Calculated properties

Formula  Symmetry  Case  Method  Remark  Result
hexagonal Sn2In3RhLa3  P-62m  -  PBEsol with spin–orbit coupling  -  ħω_max 21 meV
GaSiO3  P-31m  holes  r²SCAN with spin–orbit coupling  -  Seebeck coefficient at room temperature and a carrier concentration of 1e+18 cm⁻³ 476 μV K⁻¹; Seebeck coefficient at room temperature and a carrier concentration of 1e+19 cm⁻³ 282 μV K⁻¹; Seebeck coefficient at room temperature and a carrier concentration of 1e+20 cm⁻³ 113 μV K⁻¹; Seebeck coefficient at room temperature and a carrier concentration of 1e+21 cm⁻³ 51 μV K⁻¹
elpasolite CrKRb2F6  -  -  r²SCAN+U and HSE06  has imaginary modes  ε_∞ 2.08; refractive index n 1.44; linear birefringence 0.000; below-gap reflectance 0.033; electronic polarizability 10.8 Å³ per formula unit; highest polar longitudinal optical phonon frequency 596 1/cm
orthorhombic Al4BaO7  Pnma  300 K  r2SCAN meta-GGA  -  50% thermal conductivity accumulation frequency 254 1/cm; 90% thermal conductivity accumulation frequency 517 1/cm